Calculations on Mg2ReTcO6 [R3] with r2SCAN meta-GGA yield an E_form of -2.12 eV per atom.
Calculations on BeClF [I-4] with r2SCAN0 yield a mean atomic volume of 17.6 Å³/atom.